DFT results

Compound  Space group  Case  Functional  Remark  Result
Mo2O2ICl7  P1  at 0.5 GPa  HLE17  doubtful  directionally averaged hole effective mass (harmonic mean) 3.136 mₑ
C2Cl4N3P  Cmcm, no. 63  uniaxial strain ε = -2% along [001]  rVV10  -  directionally averaged hole effective mass (harmonic mean) 1.714 mₑ; E_strain 1.025 meV/atom; uniaxial tensile stress (negative in compression) -0.931 GPa
MnTiBr6  R-3, no. 148  -  TASK  doubtful  directionally averaged hole effective mass (harmonic mean) 0.998 mₑ
NaScAg2Cl6  R3  at 6 GPa  r2SCAN+rVV10  doubtful  directionally averaged hole effective mass (harmonic mean) 4.498 mₑ
AgAl3As2Se2  P-4m2  -  PBEsol  -  directionally averaged hole effective mass (harmonic mean) 0.302 mₑ
Pb3CdSeTe3  Cm, no. 8  under biaxial strain of +2% in the (001) plane  r2SCAN  -  directionally averaged hole effective mass (harmonic mean) 0.312 mₑ; E_strain 5.951 meV/atom; average in-plane stress (σxx + σyy)/2 (tensile > 0) 1.431 GPa
Al6Se5S  P3m1, no. 156  -  rev-vdW-DF2  -  directionally averaged hole effective mass (harmonic mean) 0.427 mₑ
MgZnS2  Pmc2_1, no. 26  -  MS2  -  directionally averaged hole effective mass (harmonic mean) 0.618 mₑ
C4H4I2HgN2  C2/c, no. 15  -  rVV10  doubtful  directionally averaged hole effective mass (harmonic mean) 0.721 mₑ
Mg2SiGeO6  P1  -  PBEsol  doubtful: it relaxed to a cell whose proportions differ from the given one's by over 8%  directionally averaged hole effective mass (harmonic mean) 1.456 mₑ
C24H16S2  P2_1/c, no. 14  -  r2SCAN+D3(BJ)  doubtful: the cell isn't fully relaxed  directionally averaged hole effective mass (harmonic mean) 2.409 mₑ
La4PtO8  Cmmm, no. 65  -  PBEsol  doubtful  directionally averaged hole effective mass (harmonic mean) 6.897 mₑ
Mg5SeTe4  I-4, no. 82  -  PBEsol+D3  -  directionally averaged hole effective mass (harmonic mean) 0.450 mₑ
HgAlNO  Pmma  -  LAK  -  directionally averaged hole effective mass (harmonic mean) 1.244 mₑ
C20H17ClN2O4  P1  at 4 GPa  SCAN  doubtful  directionally averaged hole effective mass (harmonic mean) 2.513 mₑ
CsCaClBr2  Cmcm, no. 63  -  PBEsol  -  directionally averaged hole effective mass (harmonic mean) 1.067 mₑ; arithmetic mean of the Voigt and Reuss shear moduli 9.88 GPa; modulus of elasticity (Hill average) 25.65 GPa; ν_VRH 0.299; longitudinal wave speed cL in a polycrystal 3.066 km/s
rock-salt strontia  Fm-3m, no. 225  under biaxial strain of +2% in the (110) plane  TASK  -  directionally averaged hole effective mass (harmonic mean) 1.282 mₑ
Sn2Cd4Se3Te3  Cm, no. 8  -  GLLB-SC  -  directionally averaged hole effective mass (harmonic mean) 0.586 mₑ
NaAs3O4Br2  Amm2, no. 38  -  LDA  -  directionally averaged hole effective mass (harmonic mean) 1.150 mₑ
CdHgZn2S4  Ama2, no. 40  -  r2SCAN  -  directionally averaged hole effective mass (harmonic mean) 0.352 mₑ; energy per atom referenced to the I-4 atomic arrangement 15.09 meV/atom
BiCrCl6  C2, no. 5  lattice parameters set to BiCrBr6 values  r2SCAN+rVV10  -  directionally averaged hole effective mass (harmonic mean) 4.006 mₑ; largest atomic spin magnetic moment 2.830 μB
HfS2O6  P-3m1, no. 164  -  LDA  -  directionally averaged hole effective mass (harmonic mean) 1.710 mₑ
Rb2SiH6  Fm-3m  -  r2SCAN  -  directionally averaged hole effective mass (harmonic mean) 1.461 mₑ; arithmetic mean of the Voigt and Reuss shear moduli 10.72 GPa; modulus of elasticity (Hill average) 27.14 GPa; elastic constant C11 32.55 GPa; elastic constant C12 12.72 GPa
TeAsI  P2_1/m, no. 11  -  HLE16  -  directionally averaged hole effective mass (harmonic mean) 1.675 mₑ
KCNS  Pbcm, no. 57  uniaxial strain ε = +1% along [100]  SCAN  doubtful  directionally averaged hole effective mass (harmonic mean) 1.465 mₑ
cubic perovskite CsCdF3  Pm-3m  -  PBEsol+D3(BJ)  doubtful  directionally averaged hole effective mass (harmonic mean) 0.992 mₑ
C4H10Se  P1, no. 1  under biaxial strain of +0.5% in the (010) plane  r2SCAN+D3(BJ)  -  directionally averaged hole effective mass (harmonic mean) 3.944 mₑ
As2SSe2  R-3m, no. 166  uniaxial strain ε = -1.2% along [11-20]  LAK  -  directionally averaged hole effective mass (harmonic mean) 0.720 mₑ
Cs2HfBr5I  I4mm, no. 107  under biaxial strain of +2% in the (110) plane  PBEsol  -  directionally averaged hole effective mass (harmonic mean) 0.853 mₑ; E_strain 1.261 meV/atom; average in-plane stress (σxx + σyy)/2 (tensile > 0) 0.287 GPa
LaSb2O4Cl  P4/mmm, no. 123  -  r2SCAN  -  directionally averaged hole effective mass (harmonic mean) 0.815 mₑ; arithmetic mean of the Voigt and Reuss shear moduli 30.30 GPa; modulus of elasticity (Hill average) 80.41 GPa; elastic constant C11 175.6 GPa; elastic constant C12 82.94 GPa
Bi2InGaC2O2  P3m1, no. 156  -  r2SCAN  -  directionally averaged hole effective mass (harmonic mean) 0.355 mₑ
C4H6N6Se3  C2/c, no. 15  -  LMBJ  -  directionally averaged hole effective mass (harmonic mean) 2.691 mₑ